DFT results

formula; space group; case; method; result
CuZrSiP; P4/nmm, tetragonal; hole-type charge carriers; HSE06 with spin–orbit coupling; "thermoelectric power (TEP) at room temperature with doping of 1e+18 per cubic centimetre -4 μV/K; thermoelectric power (TEP) at room temperature with doping of 1e+19 per cubic centimetre -4 μV/K; thermoelectric power (TEP) at room temperature with doping of 1e+20 per cubic centimetre -5 μV/K"
In2BaP2; P2_1/m, monoclinic; hole-type charge carriers; HSE06 with spin–orbit coupling; thermoelectric power (TEP) at room temperature with doping of 1e+21 per cubic centimetre 27 μV/K